DFT results

MeSH adsorbed on a free monolayer of MoS2, undissociated, 0.72 molecules/nm²; rev-vdW-DF2//r2SCAN+rVV10 (remark: not checked against measurements); adsorption energy (negative if bound) -0.28 eV
NH2 adsorbed on bare hexagonal La2O3(0001), coverage 0.83 per nm², intact; HSE06-D3//r2SCAN+rVV10 (remark: not checked against measurements); adsorption energy (negative if bound) -0.63 eV
cyclo[C(CH3)CH2CH2CHCHCH] adsorbed on Mo(110); optB88-vdW//rev-vdW-DF2 (remark: the same calculation in rev-vdW-DF2 missed its lab check); adsorption energy (negative if bound) -2.42 eV; formation energy (against CH4(g) and H2(g)) 4.52 eV
CH₃Br bound to the Si-terminated (210) face of TiSi (unit cell with b < c < a); optB88-vdW//rev-vdW-DF2 (remark: the same calculation in rev-vdW-DF2 missed its lab check); adsorption energy (negative if bound) -0.84 eV; formation energy (against CH4(g), HBr(g) and H2(g)) -0.11 eV
CH₃F(ads) on clean Ru(0001), undissociated, 0.99 molecules/nm²; rev-vdW-DF2 (remark: the same calculation in r2SCAN+rVV10 missed its lab check); adsorption energy (negative if bound) -0.28 eV
acetic acid adsorbed on Si(100)-(2×1), with one OH and one H on each dimer, and every OH on the same side of the row, undissociated, 0.85 molecules/nm²; r2SCAN+rVV10 (remark: not checked against measurements; at best metastable, as a reacted form is lower in r2SCAN+rVV10); adsorption energy (negative if bound) -0.78 eV
NH2 adsorbed on bare Al(111), coverage 0.91 per nm², intact; RPA@PBEsol//r2SCAN+rVV10 (remark: not checked against measurements); adsorption energy (negative if bound) -3.03 eV
SiF₄ on (2×1) Si₀.₅Ge₀.₅(100) with the dimer dangling bonds saturated by hydrogen, one H per dimer atom, undissociated, 0.82 molecules/nm²; ωB97M-V//r2SCAN+rVV10 (remark: not checked against measurements; one random arrangement of the alloy); adsorption energy (negative if bound) -0.27 eV
cyclo[C(CH2CH3)(SiCl3)CHCHCHCH] adsorbed on Ni/Si-terminated NiSi(010) (axes b < a < c); rev-vdW-DF2 (remark: this method missed its lab check); adsorption energy (negative if bound) -2.14 eV; formation energy (against CH4(g), SiH4(g), HCl(g) and H2(g)) 2.51 eV
adsorbed HCl on alpha-quartz SiO₂(0001), 9.7 geminal SiOH/nm², undissociated, 0.70 molecules/nm²; RPA+rSE@PBEsol//r2SCAN+rVV10 (remark: not checked against measurements); adsorption energy (negative if bound) -0.20 eV
C₂H₂ adsorbed on Ir(111) with an B precoverage of 23.3 nm⁻², supercell area of 1.03 nm²; r2SCAN+rVV10//rev-vdW-DF2 (remark: the same calculation in rev-vdW-DF2 missed its lab check on clean surfaces; the surface itself rearranges; the layer rearranges into a higher form than its reference, and a lower one may exist; the search may have missed a lower arrangement of the layer); adsorption energy (negative if bound) -4.41 eV; change in adsorption energy from the clean surface (positive if weaker) -1.03 eV
MgCp2 adsorbed on fluorinated monoclinic ZrO2(-111), with 18.0 F per nm², coverage 0.75 per nm², intact; HSE06-D3//r2SCAN+rVV10 (remark: not checked against measurements; partly dissociated, with a bond stretched by over 18%; the surface is metastable, as it has a lower form; a bond of the surface opens); adsorption energy (negative if bound) -1.20 eV